Cu-Au-Ga compound Cu₅Au₂Ga₂ (space group P1̄, No. 2) by DFT (r2SCAN) => 3d orbital population per Cu atom (occupied states) 9.8, Cu 3d-band center vs. EF (occupied states) -3.16 eV, 5d orbital population per Au atom (occupied states) 9.7, Au 5d-band center vs. EF (occupied states) -5.01 eV, 4s orbital population per Ga atom (occupied states) 1.4, Ga 4s-band center vs. EF (occupied states) -7.04 eV
HfTiB₃ (hafnium titanium boride) (space group Cmcm, No. 63) by DFT (r2SCAN) => 5d orbital population per Hf atom (occupied states) 3.0, Hf 5d-band center vs. EF (occupied states) -3.80 eV, 3d orbital population per Ti atom (occupied states) 2.8, Ti 3d-band center vs. EF (occupied states) -1.70 eV, 2p orbital population per B atom (occupied states) 2.6, B 2p-band center vs. EF (occupied states) -4.23 eV
BaSr3Ag (space group Cm) by DFT (r2SCAN) => 5p orbital population per Ba atom (occupied states) 6.0, barycentre of the filled part of the Ba 5p band referenced to the valence band edge Ev -14.56 eV, 4d orbital population per Ag atom (occupied states) 9.9, barycentre of the filled part of the Ag 4d band referenced to the valence band edge Ev -4.95 eV
La2Pd4As3Te (space group P-4m2) by DFT (r2SCAN) => 5p orbital population per Te atom (occupied states) 4.0, Te 5p-band center vs. EF (occupied states) -4.74 eV
Mo-Rh-Pt compound MoRhPt₆ (space group C2/m, No. 12) by DFT (r2SCAN) => 4d orbital population per Mo atom (occupied states) 5.0, Mo 4d-band center vs. EF (occupied states) -3.53 eV, 4d orbital population per Rh atom (occupied states) 8.3, Rh 4d-band center vs. EF (occupied states) -2.50 eV, 5d orbital population per Pt atom (occupied states) 8.9, Pt 5d-band center vs. EF (occupied states) -3.81 eV
LaRhPO (space group P4/nmm) by DFT (r2SCAN) => 5d orbital population per La atom (occupied states) 1.4, La 5d-band center vs. EF (occupied states) -4.43 eV, 4f orbital population per La atom (occupied states) 0.2, La 4f-band center vs. EF (occupied states) -3.58 eV, 4d orbital population per Rh atom (occupied states) 8.3, Rh 4d-band center vs. EF (occupied states) -3.78 eV
YMn₄Ge₆ (yttrium manganese germanide) (space group I4̄2m, No. 121) by DFT (r2SCAN) => 4d orbital population per Y atom (occupied states) 2.1, Y 4d-band center vs. EF (occupied states) -2.96 eV, 3d orbital population per Mn atom (occupied states) 5.9, Mn 3d-band center vs. EF (occupied states) -2.35 eV, 4s orbital population per Ge atom (occupied states) 1.5, Ge 4s-band center vs. EF (occupied states) -8.78 eV
Rh-Au-In-Bi compound RhAu₂In₂Bi₂ (space group C2/m, No. 12) by DFT (r2SCAN) => 5p orbital population per In atom (occupied states) 1.8, In 5p-band center vs. EF (occupied states) -3.37 eV, 6s orbital population per Bi atom (occupied states) 1.8, Bi 6s-band center vs. EF (occupied states) -10.94 eV, 6p orbital population per Bi atom (occupied states) 3.2, Bi 6p-band center vs. EF (occupied states) -2.92 eV
ordered HgTe₀.₇₅Se₀.₂₅ (space group Pmn2₁, No. 31) by r²SCAN+rVV10 => 4p orbital population per Se atom (occupied states) 5.0, Se 4p-band center vs. EF (occupied states) -2.83 eV
C11H9NO4 (space group P-1) by r²SCAN+rVV10 => 2p orbital population per N atom (occupied states) 3.6, barycentre of the filled part of the N 2p band referenced to the valence band edge Ev -6.53 eV
Li₂Fe(PO₄)₂ (space group P1̄, No. 2) by r²SCAN+U => 3d orbital population per Fe atom (occupied states) 5.6, barycentre of the filled part of the Fe 3d band referenced to the valence band edge Ev -5.71 eV, 3p orbital population per P atom (occupied states) 1.0, barycentre of the filled part of the P 3p band referenced to the valence band edge Ev -4.84 eV, 2p orbital population per O atom (occupied states) 5.0, barycentre of the filled part of the O 2p band referenced to the valence band edge Ev -2.65 eV
Sr₃VN₃ (strontium vanadium nitride) (space group Cmcm, No. 63) by DFT (r2SCAN) => 3d orbital population per V atom (occupied states) 3.5, barycentre of the filled part of the V 3d band referenced to the valence band edge Ev -2.04 eV, 2p orbital population per N atom (occupied states) 4.5, barycentre of the filled part of the N 2p band referenced to the valence band edge Ev -2.37 eV
Cs₂Li₂PbBr₆ (cesium lithium lead bromide) (space group C2/m, No. 12) by r²SCAN+rVV10 => 5p orbital population per Cs atom (occupied states) 6.0, barycentre of the filled part of the Cs 5p band referenced to the valence band edge Ev -6.99 eV, 6s orbital population per Pb atom (occupied states) 2.0, barycentre of the filled part of the Pb 6s band referenced to the valence band edge Ev -6.21 eV, 6p orbital population per Pb atom (occupied states) 1.4, 4p orbital population per Br atom (occupied states) 5.7
Y₄SiSe₂ (space group Cmcm, No. 63) by r²SCAN+rVV10 => 4d orbital population per Y atom (occupied states) 2.1, Y 4d-band center vs. EF (occupied states) -2.57 eV, 3p orbital population per Si atom (occupied states) 3.2, Si 3p-band center vs. EF (occupied states) -2.17 eV, 4p orbital population per Se atom (occupied states) 4.5, Se 4p-band center vs. EF (occupied states) -4.99 eV
Tl₂SnF₆ (thallium tin fluoride) (space group P3̄m1, No. 164) by DFT (r2SCAN) => 6s orbital population per Tl atom (occupied states) 1.9, barycentre of the filled part of the Tl 6s band referenced to the valence band edge Ev -1.22 eV, 6p orbital population per Tl atom (occupied states) 0.4, barycentre of the filled part of the Tl 6p band referenced to the valence band edge Ev -2.76 eV, 5s orbital population per Sn atom (occupied states) 0.5, barycentre of the filled part of the Sn 5s band referenced to the valence band edge Ev -6.17 eV
K₂BaNb₂O₇ (potassium barium niobium oxide) (space group I4/mmm, No. 139) by DFT (r2SCAN) => 3p orbital population per K atom (occupied states) 6.0, barycentre of the filled part of the K 3p band referenced to the valence band edge Ev -11.95 eV, 5p orbital population per Ba atom (occupied states) 5.9, barycentre of the filled part of the Ba 5p band referenced to the valence band edge Ev -10.12 eV, 4d orbital population per Nb atom (occupied states) 2.6, barycentre of the filled part of the Nb 4d band referenced to the valence band edge Ev -3.51 eV
YCo₃ZnB (yttrium cobalt zinc boride) (space group P6/mmm, No. 191) by DFT (r2SCAN) => 4d orbital population per Y atom (occupied states) 2.3, Y 4d-band center vs. EF (occupied states) -2.61 eV, 3d orbital population per Co atom (occupied states) 7.9, Co 3d-band center vs. EF (occupied states) -2.08 eV, 3d orbital population per Zn atom (occupied states) 9.9, Zn 3d-band center vs. EF (occupied states) -7.36 eV
Na₃Ca₂BiO₆ (sodium calcium bismuth oxide) (space group Fddd, No. 70) by DFT (r2SCAN) => 6s orbital population per Bi atom (occupied states) 1.1, barycentre of the filled part of the Bi 6s band referenced to the valence band edge Ev -7.92 eV, 6p orbital population per Bi atom (occupied states) 1.2, barycentre of the filled part of the Bi 6p band referenced to the valence band edge Ev -3.08 eV, 2p orbital population per O atom (occupied states) 5.2, barycentre of the filled part of the O 2p band referenced to the valence band edge Ev -1.05 eV
Ga₃Al₂P₃S₃ (space group Pmm2, No. 25) by DFT (r2SCAN) => 3p orbital population per S atom (occupied states) 4.7, barycentre of the filled part of the S 3p band referenced to the valence band edge Ev -2.80 eV
Ti4GeAsN2 (space group P-6m2) by DFT (r2SCAN) => 3d orbital population per Ti atom (occupied states) 2.8, Ti 3d-band center vs. EF (occupied states) -2.84 eV, 4s orbital population per Ge atom (occupied states) 1.5, Ge 4s-band center vs. EF (occupied states) -8.96 eV, 4p orbital population per Ge atom (occupied states) 2.9, Ge 4p-band center vs. EF (occupied states) -3.35 eV
Pd-Cu-Ag-Au compound PdCu₂AgAu (space group C2/m, No. 12) by DFT (r2SCAN) => 5d orbital population per Au atom (occupied states) 9.8, Au 5d-band center vs. EF (occupied states) -4.64 eV
Sc-Zr-In compound Sc₆ZrIn₃ (space group P2₁/m, No. 11) by DFT (r2SCAN) => 5p orbital population per In atom (occupied states) 2.6, In 5p-band center vs. EF (occupied states) -2.13 eV
Rb₂KVI₆ (rubidium potassium vanadium iodide) (space group R3̄, No. 148) by r²SCAN+U+rVV10 => 5p orbital population per I atom (occupied states) 5.5, barycentre of the filled part of the I 5p band referenced to the valence band edge Ev -1.23 eV
Hf2WMn3 (space group R-3m) by DFT (r2SCAN) => 5d orbital population per Hf atom (occupied states) 3.1, Hf 5d-band center vs. EF (occupied states) -1.96 eV, 5d orbital population per W atom (occupied states) 5.1, W 5d-band center vs. EF (occupied states) -2.59 eV, 3d orbital population per Mn atom (occupied states) 5.8, Mn 3d-band center vs. EF (occupied states) -1.88 eV